DFT results

compound  space group  case  method  average nearest-neighbor distance [Å]  mean Y-site bond distance (CN = 16) [Å]
YMgAl₄  F4̄3m, #216  on the lattice of CaMgAl4  DFT-PBEsol  2.919  3.273